DFT results

amorphous WO3 with 4.1 OH per nm² (a model of tungsten's native oxide), reaction [C4H9S]* + MoO2Cl2 → Cl* + [C4H9S]MoO2Cl at a full inhibitor layer of butanethiol (bound by BuSH + OH* → C4H9S* + H2O; 4.1 per nm²), less one molecule per cell,, 1.46 nm² cell by rev-vdW-DF2//r2SCAN+rVV10 (remark: not checked against measurements; from a constrained structure, not a true saddle; one patch of a glass that a learned potential made) -> transition-state energy relative to the separated reactants 0.41 eV, ΔE‡ (from the adsorbed state) 1.15 eV
CuAu-type LiBi, orientation-averaged, single crystal, diffuse surface scattering (p = 0) by RPBE + a Boltzmann size-effect model (remark: not checked against measurements; its bulk resistivity comes from a calculation that missed its lab check) -> resistivity of a 5 nm wide square wire at 295 K 37.7 uOhm cm, resistivity of a 10 nm wide square wire at 295 K 25.5 uOhm cm, resistivity of a 20 nm wide square wire at 295 K 19.5 uOhm cm, resistivity of a 50 nm wide square wire at 295 K 16.2 uOhm cm
otherwise clean Si(001)-2×1, with one P atom in the nearest like top site that isn't bonded to the site, reaction SiH2* → SiH* + H* (decomposition of an adsorbed fragment; the group's H moves to a surface Si atom that is bonded to its site) bridging neighbouring atoms of two dimers in one row (Si and Si), 2.36 nm² cell by RPBE//r2SCAN+rVV10 (remark: r2SCAN+rVV10 missed its lab check on barriers; a structure isn't fully relaxed) -> E_a,rev 0.80 eV
individual Ne atom on a suspended, defect-free hexagonal bilayer SiO2 membrane by r2SCAN+rVV10 -> ΔE_ZPE from the free gas to the transition state for permeation 0.026 eV
LiNbO3-type LiTaO3, substitutional W on the Ta site (WTa) by r2SCAN (remark: the spin is unsure) -> on-site magnetic moment of W in the -2 charge state, integrated over the PAW sphere 2.00 μ_B
reaction GeH(OH)3(g) → Ge(OH)3(g) + H(g) by r2SCAN-D4//ωB97X-D3(BJ) (remark: not checked against measurements) -> bond strength (BDE, 0 K) 3.33 eV
melt-quenched amorphous InGaZnO4 (quench rate 270 K/ps), Zn atom (bonded to 4 O; 3.51 Å from the defect) at interstitial H (charge -1; as H on metal; nearest metals Ga at 1.6 Å, Zn at 2.3 Å, Zn at 2.5 Å, In at 3.1 Å and Ga at 3.1 Å) by r2SCAN (remark: not checked against measurements; a learned potential made the glass; usually not the lowest form at this charge; without the cell's charged background, about 0.2 eV higher per unit of positive charge; with the core hole its sign may differ) -> initial-state Zn 1s core-level binding energy shift relative to the Zn average in the defect-free film 0.10 eV, initial-state contribution to the Zn 1s binding energy shift, referenced to the same atom with no defect present -0.39 eV
polar o-phase (Pca21) HfO2 (001) film with 6 layers of metal ions and vacuum on both sides, c as the polar axis, O exchanged for F on the negative surface and F⁻ adsorbed on the positive surface, 3 of each per 1×2 cell of area 52 Å² by r2SCAN+rVV10 (remark: not checked against measurements; it may have no barrier to the lower form; only metastable) -> average bond length of 2-fold coordinated F at the positive polar surface 2.16 Å, average Bader charge of F_2c on the P+ surface -0.76 e, average bond length of 2-fold coordinated O at the positive polar surface 1.97 Å, average Bader charge of O_2c on the P+ surface -1.24 e, average bond length of 3-fold coordinated O at the positive polar surface 2.05 Å, average Bader charge of O_3c on the P+ surface -1.28 e
CH3CH(CH3)NCHCHNH adsorbed on Ni/Si-terminated NiSi(111) by detailed balance with unit sticking on optB88-vdW//rev-vdW-DF2 (remark: the same calculation in rev-vdW-DF2 missed its lab check on binding energies; the surface itself rearranges) -> log10 of the desorption rate constant in s⁻¹ at 200 °C -16.9, log10 of the desorption rate constant in s⁻¹ at 300 °C -10.4, log10 of the desorption rate constant in s⁻¹ at 400 °C -5.9
free pair of neutral antimony and cesium atoms, lowest-lying state found, unrestricted orbitals by scalar-relativistic CCSD(T) (remark: unlike r2SCAN's) -> N↑ − N↓ at 0.6 Å separation 2, N↑ − N↓ at 0.9 Å separation 2, N↑ − N↓ at 2.6 Å separation 0.00
surface decomposition of CH2CC* to CHCC* + H* on the Al termination of Al3Ta(110) by RPBE//rev-vdW-DF2 -> E_TS − E_IS, with the adsorbed reactant as initial state 1.21 eV
RuAl [Pm-3m], interstitial B (B_i), energetically preferred site, B with 2 Al and 4 Ru neighbors, B2H6 as the B source, H2 released by r2SCAN (remark: not checked against measurements) -> heat of solution without zero-point correction 0.98 eV, E_sol (with ZPE) 0.67 eV
beta-Si3N4 (0001) with 6.0 OH and 6.0 NH groups per nm², reaction O-H* + hexyne → O-(hexyne·H)* (hexyne = 3-hexyne), lateral cell area 1.50 nm², under 10 Pa of gas by transition-state theory on r2SCAN+rVV10 (remark: this method missed its lab check on sticking probabilities; the slab has a lower form) -> activation energy for reaction out of the adsorbed state from the Arrhenius equation at 250 °C 1.73 eV, log10 of the pre-exponential factor for the reaction from the adsorbed state in s⁻¹ at 250 °C 12.6, log10 k_fwd (k_fwd in s⁻¹, adsorbed reactant) at 250 °C -4.1, decadic logarithm of the reverse reaction rate constant, k in s⁻¹, at 250 °C -10.5, log10 of the reaction probability at 250 °C -15.7
Ti(HN(CH3)2)(N(CH3)2)2CpN adsorbed on N/Ti-terminated TiN(100) by rev-vdW-DF2 (remark: this method missed its lab check) -> E_form using solid Ti and CH4, NH3 and H2 gases as references 8.17 eV
dissociation of adsorbed HCHO into adsorbed CH2 and O on Ru(0001) by rev-vdW-DF2 (remark: this method missed its lab check) -> E_TS − E_IS, with the adsorbed reactant as initial state 0.83 eV, transition-state energy relative to the gas-phase reactant -0.56 eV
amorphous-phase Si4O5N2, one H2O molecule by transition-state theory on r2SCAN on r2SCAN+rVV10 geometries (remark: not checked against measurements; a learned potential made the glass; may hold only below about 10^2 Pa; for the intact gas, which may also react with the glass; uncertain by an order of magnitude or more; a real film may be far more permeable; in some cells a lower path may be missing, or the top is approximate, as no saddle converged) -> 5-cell median of log₁₀ permeability at 25 °C in the dilute limit, with permeability in mol·m/(m²·s·Pa) -32.1